Q: What does DFT-LDA give for Hf3CN2 [C2/m] (remark: doubtful: it includes the strain energy of another functional's geometry)?
A: The energy difference ΔE with respect to the C2/m arrangement having 50% dissimilar-atom pairs is 9.997 meV/atom.